Calculated properties

At the HSE06 with spin-orbit coupling level, SbS (space group C2/m) shows a bandgap calculated using HSE06 with SOC of 0.00 eV, an E_inv (HSE06, negative for inverted bands) of -0.83 eV and a HSE06 topological band gap of 0.00 eV.